Q: What does rev-vdW-DF2//r2SCAN+rVV10 give for the reaction Sc (adatom) + In (top layer) → Sc (top layer) + In (adatom) (an adatom's exchange into the top layer) on clean (11-20)-oriented InN surface (in-plane supercell area 1.40 nm²) (remark: not checked against measurements)?
A: The reaction energy is -3.34 eV.

Q: What does r2SCAN+rVV10//rev-vdW-DF2 give for adsorbed CH3N(CH)CH2 on Al/Ir-terminated IrAl(110) (remark: the same calculation in rev-vdW-DF2 missed its lab check)?
A: The formation energy E_f with respect to gaseous CH4, NH3 and H2 is 2.65 eV.

Task: estimate the DD-PBE0 on r2SCAN geometries result for an Na-atom interstitial in amorphous SiCN:H film material with hydrogen concentration of 39 at.% (charge: +1, configurational average over supercells) (remark: not checked against measurements; the glass is a bond-switching model).
Answer: activation barrier for moving 10 Å from the ground-state site 0.87 eV

Q: What does optB88-vdW//r2SCAN+rVV10 give for the reaction AlMe3 → C3H8Al* + H* (by C-H scission; AlMe3 = trimethylaluminium) on clean (0001) surface of ruthenium (in-plane cell area 1.01 nm²) (remark: not checked against measurements; other bonds change too)?
A: The reaction energy with the products still adsorbed, referenced to the separated reactants is -2.37 eV.

Q: What does DFT (PBEsol) give for Ni at the coincidence interface of Cu(111) with bcc Ta(110) (0.78 nm² of interface per solute atom, supercell with 14:10 surface cells, rotation angle 10.2°, in-plane strains in Ta of 3.1% and -2.7%) (remark: not checked against measurements; an idealized interface, with no sites tried inside the Ta)?
A: The min E_seg vs. substitutional solute in bulk Cu (E_seg < 0: segregation favored) is -0.28 eV.

Q: What does r2SCAN meta-GGA give for Lu5Ni2In4 in Pbam, orthorhombic (r²SCAN meta-GGA geometry, axes labelled b, a, c from longest to shortest)?
A: The areal ballistic conductance for transport normal to the (111) plane is 0.472 ×10¹⁵ S/m².

Task: estimate the HSE06 (partly with r2SCAN force constants) + T-matrix and Boltzmann transport result for Sn incorporated on the In sublattice (Sn_In) in ZnInGaO4 in R3m, rhombohedral (orientationally averaged, ordered configuration, +1 charge state, without scattering by free carriers) (remark: the same calculation in r2SCAN missed its lab check on dopants that give free carriers; the defect's scattering is probably a little low; the real, disordered material conducts heat much less well).
Answer: lattice contribution to the thermal conductivity at room temperature with 1 × 10¹⁷ defects per cm³ 25.4 W/(m·K), lattice component of the thermal conductivity at room temperature with 1 × 10¹⁸ defects per cm³ 25.4 W/(m·K), lattice thermal conductivity at room temperature for a defect concentration of 1 × 10¹⁹ cm⁻³ 25.3 W/(m·K), k_ph (300 K, defect conc. 1e20 cm⁻³) 24.7 W/(m·K) and κ_lat(300 K) at a defect concentration of 1×10²¹ cm⁻³ 21.1 W/(m·K)

Task: estimate the rev-vdW-DF2 with HSE06 band edges result for Be at a substitutional site (Be_Ge) in Ge (chemical potentials referenced to the elemental phases) (remark: an unsure finite-size correction; not checked against measurements).
Answer: defect formation enthalpy with the Fermi energy at midgap 0.22 eV and favored charge state for the Fermi level at the gap center -2 e

Q: What does r2SCAN meta-GGA give for Al on Si's site next to interstitial O in diamond cubic Si in Fd-3m (charge +1) (remark: such values missed their lab check; one k-point can split like atoms by about 0.3 eV; the frozen core may make Si's shifts 10 to 20% too large)?
A: The mean initial-state Si 2p binding energy shift of 4 atoms at 4.5 Å from the defect centre, relative to the pristine crystal is 0.29 eV.

Task: estimate the r2SCAN+rVV10 result for wurtzite GaN containing 8.33 at.% yttrium relative to total cations (uniform switching path through layered-hexagonal, (0001) film, ε_biax = +1%, one quasirandom Ga44Y4N48 cell) (remark: not checked against measurements).
Answer: barrier height for polarization switching 461.3 meV per formula unit and reaction energy of polarization switching, E_final − E_initial, without dopant rearrangement 0.3 meV per formula unit

Task: estimate the optB88-vdW//rev-vdW-DF2 result for the reaction SiH3N(CH3)2* → N(CH3)2* + SiH3* on W(110) (remark: the same calculation in rev-vdW-DF2 missed its lab check; it probably has a faster way to split).
Answer: forward barrier E_a,fwd, referenced to the adsorbed reactant 0.48 eV and E_a,app (from the gas-phase reactant) -2.63 eV

Task: estimate the transition-state theory on ωB97M-V//r2SCAN+rVV10 result for the etch step *Al + *OH + HF(g) → *Al-F + H2O(g) (HF turning OH into H2O) on α-Al2O3(0001) (hydroxylated, 15.3 μ-OH nm⁻²) (1.37 nm² slab cell) (remark: not checked against measurements; a lower path may exist).
Answer: log10(rate/s⁻¹) per free site, from the gas at 1 Torr and 250 °C -9.5, log10(rate/s⁻¹) per free site, from the gas at 1 Torr and 600 °C -4.5, log10 of the kinetic constant in s⁻¹ for the adsorbed molecule passing over the barrier at 25 °C -22.2, log10 of the kinetic constant in s⁻¹ for the adsorbed molecule passing over the barrier at 250 °C -6.9 and log10 of the kinetic constant in s⁻¹ for the adsorbed molecule passing over the barrier at 600 °C 1.2

Task: estimate the DFT (PBEsol) result for 3 atomic layers of Ta-terminated rocksalt TaN(111) between CsCl-type RuAl(110) leads (stack listed bottom to top, 8:12:8 surface unit cells, maximum strain 3%, twist between close-packed rows of successive crystals 7° then 7°) (remark: the same calculation in r2SCAN missed its lab check; an idealized interface).
Answer: work of adhesion between the TaN and the upper RuAl 5.40 J m-2

Task: estimate the r2SCAN ΔSCF on r2SCAN+rVV10 geometries result for an S atom (in C2H5S; bonded to C, and to 2 In of the surface) of reacted EtSH (split into C2H5S (on In) and H (on O)) on In2O3(111) (bixbyite, clean surface) (areal coverage of 0.56 per square nanometer) (remark: not checked against measurements; other products may be lower).
Answer: S 2p3/2 BE shift from S bonded to H and C in ethyl mercaptan vapor -2.14 eV, initial-state part of the S 2p3/2 shift (relative to S bonded to H and C in gaseous EtSH) 0.27 eV and final-state (screening) part of the S 2p3/2 shift (relative to S bonded to H and C in gaseous EtSH) -2.41 eV

Q: What does HISS give for W on Hf's site near the interface of amorphous HfO2 on amorphous InGa3Zn2O8 (0.6 Å into the amorphous HfO2 from interface 2, at a site bonded to 6 O) (remark: one site in one model; shallow levels aren't counted)?
A: The equilibrium charge state for E_F = E_VBM of a-InGa3Zn2O8 is 2 e and the defect charge state with the Fermi level at the conduction band edge of amorphous InGa3Zn2O8 is 1 e.

Task: estimate the TASK result for an O vacancy with 2 La in place of Hf and Zr beside it near the interface of orthorhombic Hf0.5Zr0.5O2(100) on amorphous SiO2 (0.3 Å from interface 1, on the orthorhombic Hf0.5Zr0.5O2 side) (remark: one site in one model; a metastable level in HSE06; the same calculation in HSE06 missed its lab check).
Answer: (0/-1) charge transition level above the VBM of orthorhombic Hf0.5Zr0.5O2 4.58 eV and (-1/-2) charge transition level above the VBM of orthorhombic Hf0.5Zr0.5O2 4.58 eV